First-principles data

r2SCAN predicts that Fe_Ga at the perfect screw dislocation in GaAs (F$\bar{4}$3m) (Burgers vector 1/2⟨110⟩, line along ⟨110⟩, core structure: glide set, reconstructed with a double period, one defect per 16.0 Å of line) (remark: not checked against measurements) has a core-site defect level (0/-1) above bulk E$_v$ of 0.25 eV and a 0/-1 charge-state transition energy in the bulk crystal, away from the dislocation, referenced to the bulk valence band edge of 0.48 eV.
r2SCAN predicts that Cu_In at the P core of the 30° Shockley partial dislocation in InP (F$\bar{4}$3m) (Burgers vector 1/6⟨112⟩, line along ⟨110⟩, glide plane (111), core structure: glide set, with its core atoms paired along the line, one defect per 16.7 Å of line) (remark: not checked against measurements; includes the potential of a charged line, which depends on the cell) has a core-site defect level (-1/-2) above bulk E$_v$ of 0.69 eV.